Calculated properties

an N vacancy with added H and F near the interface of Si3N4 on the polar faces of GaN (1.2 Å into the amorphous Si3N4 from interface 1, the Ga face, (0001), of GaN against Si3N4) was studied in DFT-HSE06 (remark: one site in one model; one charge is only metastable; this method missed its lab check), where its transition level above valence band of GaN (+1/0) equals 4.42 eV and its transition level above valence band of GaN (+1/-1) equals 3.65 eV. F on N's site with added H near the interface of Al2O3 on GaN(0001) (0.4 Å into the GaN from interface 1, the Ga face, (0001), of GaN against Al2O3) was studied in HISS (remark: one site in one model; a metastable level in HSE06; the same calculation in HSE06 missed its lab check), where its transition level above valence band of GaN (+3/+2) equals 2.78 eV and its transition level above valence band of GaN (+2/+1) equals 1.16 eV. a Ga vacancy with added 3 H near the interface of SiO2 on the polar faces of GaN (3.3 Å into the GaN from interface 1, the Ga face, (0001), of GaN against SiO2) was studied in DFT-HSE06 (remark: one site in one model; this method missed its lab check), where its transition level above valence band of GaN (+1/0) equals 0.34 eV. an interface-adjacent H interstitial in the Al2SiO5/GaN(0001) heterostructure (2.8 Å into the amorphous Al2SiO5 from interface 2, the N face, (000-1), of GaN against Al2SiO5, bonded to 1 O at charge +1, bonded to 1 Al at charge -1) was studied in DFT-HSE06 (remark: one site in one model; a metastable level; this method missed its lab check), where its transition level above valence band of GaN (0/-1) equals 1.50 eV, its transition level below conduction band of GaN (0/-1) equals 1.71 eV, its transition level above valence band of amorphous Al2SiO5 (0/-1) equals 2.41 eV and its transition level below conduction band of amorphous Al2SiO5 (0/-1) equals 3.31 eV.